DFT results

optPBE-vdW gives the (100) surface of BaPt₄Si₄ (I4/m) (16.9 Å film) a work function of 4.41 eV.
HSE12s predicts that the (100) surface of LaIrSn₃ (I4mm) (7.1 Å film) has a work function of 4.20 eV.
WC predicts that Cl substituting for Se in a sheet of GaSe (1 in 18) (remark: doubtful) has a work function of 3.62 eV.
DFT-HSE06 predicts that the (110) surface of TiRu2Ge (Fm-3m) (10.6 Å film) has a work function of 4.25 eV.
DFT-HSE06 predicts that the (100) surface of Co₂PtPd (P4/nmm) (8.0 Å film) has a work function of 4.73 eV.
r²SCAN+D3(BJ)+SOC gives the (100) surface of LaRhGa (P4/nmm) (6.4 Å film) a work function of 3.11 eV.
DFT-PBEsol predicts that the (100) surface of ZrNi₅B₂ (Immm) (5.1 Å film) has a work function of 4.56 eV.
DFT-PBEsol gives the (110) surface of Ti4MoCo3 (P4/mmm) (6.4 Å film) a work function of 4.35 eV.
DFT-r2SCAN gives the (001) surface of Zr₂N₂O (C2/m) (13.4 Å film) a work function of 2.28 eV.
MVS predicts that the (101̄0) surface of LaIrSb (P6̄2m) (19.4 Å film) has a work function of 2.58 eV.
DFT-PBEsol gives the (112̄0) surface of IrRhNi₂Al₄ (R3̄m) (6.2 Å film) a work function of 4.91 eV.
WC gives the (100) surface of NbPt₆Ni₂ (C2/m) (11.0 Å film) a work function of 4.94 eV.
DFT-r2SCAN gives a (100) film of NbPd (about 9 Å thick (on the ordered crystal's own axes), with Ta for the outermost Nb) a work function of 4.57 eV.
DFT-r2SCAN gives the (100) surface of SrCo2Ga2 (I4/mmm) (8.3 Å film) a work function of 3.66 eV.
DFT-r2SCAN gives the (100) surface of Hf2Ni (I4/mcm) (9.5 Å film) a work function of 3.17 eV.
v2-sregTM predicts that a (111)-oriented slab of titanium trialuminide (TiAl₃) (about 9 Å thick, with Pt for the outermost Al) has a work function of 4.43 eV.